1. the reaction OH* → H* + O* on Mo(110) precovered with 10.7 O per nm², 1.12 nm² cell: RPBE//rev-vdW-DF2 (remark: not checked against measurements; the layer rearranges into a lower form than its reference; the layer has a lower arrangement that the search missed) reaction energy with each species adsorbed separately -0.55 eV
2. the reaction Ru(C2H4)* → Ru* + C2H4* on Ru(10-15): r2SCAN+rVV10//rev-vdW-DF2 (remark: this method puts whole depositions too far uphill) reaction energy with each species adsorbed separately -0.01 eV